## TiTaNi2Al2Si2 in Pmm2
MACE-MPA-0 (machine-learned potential) results
remark: doubtful: the cell and its end members may not have kept one structure
energy of mixing from TiTaNi2Al4 and TiTaNi2Si4 in the Pmm2 structure: 6.914 meV/atom